1. rhombohedral ordered Ga0.4Al0.6P0.4Sb0.6 [R3m]: PET-OMAD-S (machine-learned potential) lowest optical phonon frequency at Γ (imaginary shown as negative) 34.60 1/cm
2. Mg2Al2O5 [Ima2]: SevenNet-l3i5 (machine-learned potential) lowest optical phonon frequency at Γ (imaginary shown as negative) -207.1 1/cm
3. hexagonal MoIr3 [P6_3/mmc]: HISS lowest optical phonon frequency at Γ (imaginary shown as negative) 108.5 1/cm
4. rhombohedral Ga [R-3m]: HSE06 lowest optical phonon frequency at Γ (imaginary shown as negative) 37.00 1/cm
5. HfRhBi [F-43m]: PBEsol lowest optical phonon frequency at Γ (imaginary shown as negative) 137.3 1/cm, orientation-averaged phonon thermal conductivity at 300 K 12.19 W/m-K, average κL at 300 K (isotopically pure) 12.25 W/m-K
6. monoclinic Ga3AlN3Sb [Cm], fixed In3AlN3Sb cell: r2SCAN lowest optical phonon frequency at Γ (imaginary shown as negative) -65.25 1/cm
7. rhombohedral KCoTe2 [R3m]: LDA lowest optical phonon frequency at Γ (imaginary shown as negative) 92.78 1/cm
8. tetragonal Zr4Ta4CuAu3 [I4mm]: r2SCAN lowest optical phonon frequency at Γ (imaginary shown as negative) 57.71 1/cm
9. monoclinic Na2YBiTe3Se [Pm], under biaxial strain of +2% in the (010) plane: r2SCAN lowest optical phonon frequency at Γ (imaginary shown as negative) 46.59 1/cm, mean clamped-ion dielectric constant 8.028, long-wavelength index of refraction (isotropic average) 2.833
10. tetragonal TiZn2Si [P4/mmm], under biaxial strain of -2% in the (001) plane: HSEsol lowest optical phonon frequency at Γ (imaginary shown as negative) 163.1 1/cm
11. hexagonal AlS [P6_3/mmc]: PET-OMAD-S+D3(BJ) (machine-learned potential) lowest optical phonon frequency at Γ (imaginary shown as negative) 40.02 1/cm
12. c-Zr3N4 [I-43d], under biaxial strain of +2% in the (001) plane: PET-OMat-S (machine-learned potential) lowest optical phonon frequency at Γ (imaginary shown as negative) 109.6 1/cm
13. rhombohedral ordered Sc0.5In0.5N [R3m]: r2SCAN lowest optical phonon frequency at Γ (imaginary shown as negative) 109.3 1/cm, orientation-averaged phonon thermal conductivity at 300 K 65.92 W/m-K, phonon thermal conductivity perpendicular to the c-axis at 300 K 78.19 W/m-K, κph ∥ c at 300 K 41.38 W/m-K, average κL at 300 K (isotopically pure) 66.26 W/m-K
14. tetragonal NaBiS2 [I4_1/amd]: r2SCAN lowest optical phonon frequency at Γ (imaginary shown as negative) 52.66 1/cm
15. rhombohedral ordered In0.2Al0.8Sb0.2As0.8 [R3m]: HSE06 lowest optical phonon frequency at Γ (imaginary shown as negative) 40.44 1/cm
16. AlZn3GaSe6 [R3m], on the lattice of ScZn3GaSe6: r2SCAN+D3(BJ) lowest optical phonon frequency at Γ (imaginary shown as negative) 26.90 1/cm